r²SCAN+rVV10 run on Ta3WCo2 (space group Fmm2, No. 42) finished: heat of formation = -0.1 eV per atom
PBEsol run on GeO2 (space group Cc, No. 9) finished: heat of formation = -1.6 eV per atom [observed: GeO2 (phase not stated): formation enthalpy -580 kJ/mol (298 K)]
PBEsol run on BaIrSiO6 (space group P312) (remark: doubtful) finished: heat of formation = -1.9 eV per atom
PET-OMAD-S (machine-learned potential) run on Al5NP4 (space group I-4, No. 82) finished: heat of formation = -0.7 eV per atom